We ran ωB97M-V/SMD//B3LYP-D4 on Si-Ge bond oxidation in an aqueous medium with HO2⁻ as the oxidant (SiGe represented by a SiF3-Ge(GeH3)3 cluster) (stepwise oxidative pathway, 1 M etchant, 3 added explicit waters) (remark: this method missed its lab check; another path, with a much lower barrier, may be taken instead; ωB97M-V's barriers for Ge and SiGe are far above those from measured etch rates) and found that its ΔG‡ at 25 °C (maximum rise in G from the reactants or any prior minimum) is 36.6 kJ mol⁻¹ and its log10 of the pseudo-first-order Eyring rate constant per bond in s⁻¹ at 25 °C and 1 mol/L etchant is 6.4.
When a surface O atom (bonded to 2 H and In; donating an H bond to Cl, donating an H bond to O; 0.6 Å above the adsorbate-free surface's top heavy atom) beside reacted HCl (split into Cl (on In) and H (on O)) on In2O3(111) (bixbyite, hydroxylated, bridging OH: 3.4 nm⁻²) (adsorbed at an areal density of 0.56/nm²) is calculated with r²SCAN on r²SCAN+rVV10 geometries (remark: other products may be lower), the O Bader charge (ground state) is -1.30 e and the Bader charge on O in the core-hole state, including the charge of the hole is -0.88 e.
We ran RPBE on r²SCAN geometries on Sc dissolved in W (tungsten) (Pm-3n) (remark: the same calculation in r2SCAN missed its lab check on differences between solutes) and found that its equilibrium vacancy-mechanism diffusion activation energy Q, measured from its lowest-energy site is 6.22 eV.
When Al(Me-amd)Cl* → Al(Me-amd)* + Cl* on the Al/Ru-terminated RuAl(110) surface (Me-amd: N,N'-dimethylacetamidinate) is calculated with harmonic transition-state theory on r²SCAN+rVV10//rev-vdW-DF2 (remark: the same calculation in rev-vdW-DF2 missed its lab check on barriers; the slab's lower magnetic state isn't used), the log₁₀ of the forward rate constant kf (s⁻¹) at 200 °C is 11.6, the log₁₀ of the forward rate constant kf (s⁻¹) at 300 °C is 11.9, the log₁₀ of the forward rate constant kf (s⁻¹) at 400 °C is 12.2 and the log10 of the site-normalized backward rate constant in s⁻¹ at unit coverages, 300 °C is 12.2.